DFT results

| Formula | Space group | Case | Theory | Remark | Result |
|---|---|---|---|---|---|
| trigonal Al2V3HfC2 | P3m1, no. 156 | v_C^0 (next to 3 Hf and 3 V), 32-atom supercell | DFT-PBEsol | - | electronic DOS in a window of about ±0.4 eV centered on the Fermi energy 0.601 states/eV per atom |
| monoclinic ScYSi3Ge3 | C2/m, no. 12 | - | DFT-PBEsol | - | electronic DOS in a window of about ±0.4 eV centered on the Fermi energy 0.359 states/eV per atom; highest Γ-point phonon frequency of the simulation cell 419.2 cm^-1; Y2Si3Ge3–Sc2Si3Ge3 mixing energy (C2/m endmembers as reference) 16.67 meV/atom |
| Ti2ZnGa | P4/mmm | neutral Zn vacancy, 32-atom cell | r²SCAN+D3(BJ)-ATM | - | electronic DOS in a window of about ±0.4 eV centered on the Fermi energy 0.828 states/eV per atom |
| LaScNiP2 | P63mc | - | DFT-HSE06 | doubtful: the average over energy may be far from the value at the Fermi level itself, and can even change the other way | electronic DOS in a window of about ±0.4 eV centered on the Fermi energy 0.118 states/eV per atom |
| orthorhombic BiMoO4 | Pnc2, no. 30 | - | r²SCAN+rVV10 | doubtful: the average over energy may be far from the value at the Fermi level itself, and can even change the other way | electronic DOS in a window of about ±0.4 eV centered on the Fermi energy 0.157 states/eV per atom |
| Mg5Zr3Ta | Imm2 | - | HSEsol | - | electronic DOS in a window of about ±0.4 eV centered on the Fermi energy 0.480 states/eV per atom; Mg5Zr4–Mg5Ta4 mixing energy (I4/mmm endmembers as reference) 13.23 meV/atom |
| orthorhombic GaAuBa3 | Fmmm, no. 69 | V_Ba^0 (4-fold site), 30-atom supercell | r²SCAN+SOC | - | electronic DOS in a window of about ±0.4 eV centered on the Fermi energy 0.779 states/eV per atom |
| RuSn2 | I4/mcm | - | BLYP | - | electronic DOS in a window of about ±0.4 eV centered on the Fermi energy 0.812 states/eV per atom |